Computed values

At the DFT (PBEsol) level, the band of the bend of CH bonded to two C and Ru (the 2nd highest in wavenumber of 5 such; one mode per cell) at the reacting site before the step O-Ru(C5H5)* + H2O + H2O → O-Ru(OH)* + CpH + H2O (earlier: RuCp2 binds at O-H and loses Cp as CpH) on α-cristobalite SiO₂(101) surface with 4.9 single silanol groups per nm² (in-plane cell area of 1.6 nm²) (remark: not checked against measurements) shows an out-of-plane IR intensity per cell of 0.0 km/mol.
According to rev-vdW-DF2, the band of the antisymmetric C-H stretch of CH3 bonded to C (4 modes per cell) at the reacting site after the step Si-H* + Hf(MeCp)2Me(OMe) → Si-Hf(MeCp)2(OMe)* + CH4 on H/Si(100)-(2×1) at 1 ML coverage (one H on each dimerized Si) (in-plane cell area of 1.2 nm²) (remark: not checked against measurements; the product may have lower forms) has an out-of-plane IR intensity per cell of 6.7 km/mol.
At the r2SCAN+rVV10 level, the band of the antisymmetric C-H stretch of CH3 bonded to Si (6 modes per cell) at the reacting site after the step N-H* + SiMe3(NMe2) → N-SiMe3* + HNMe2 on β-Si₃N₄(101̄0) with 4.5 NH₂/nm² and 4.5 NH/nm² (in-plane cell area of 1.3 nm²) (remark: not checked against measurements; the product may have lower forms) shows an out-of-plane IR intensity per cell of 26 km/mol.